Calculated properties

r²SCAN+rVV10 run on TiMnS4 in P2/m finished: net moment = 0.50 μB/atom
optB88-vdW run on NbSn2S3Se3 in P3m1, As_{Se} center (site 1 of 3), 1/12 substitution finished: density of states within about 0.4 eV of the Fermi level = 0.246 states/eV per atom